Simulation summary

formula, symmetry, case, theory, work function [eV]
hexagonal Fe3Hf2Si(11-20), P6_3/mmc, -, DFT-r2SCAN, 4.11
trigonal NbHf2C3(10-12), P-3m1, -, DFT-r2SCAN, 3.62
orthorhombic TcTi2Si6(021), C222, -, DFT-r2SCAN, 4.53
Sn5Se7, C2/m, (20-1) surface, DFT-r2SCAN, 4.53